Within r2SCAN+rVV10, the (11-21) surface of CaCu5-type SrCu5 (P6/mmm) is found to have a surface energy σ of 1.3 J/m2. A (11-1)-oriented surface of SnCdSbP (Cc, no. 9) was studied in r2SCAN, where its surface energy σ equals 0.6 J/m2. The (111) surface of Fe4Ge3As (Pm) was studied in r2SCAN, where its surface energy σ equals 1.3 J/m2. A (111)-oriented surface of indium aluminum nitride In3AlN4 (Cm, no. 8) was studied in r2SCAN (remark: may be polar), where its surface energy σ equals 1.7 J/m2.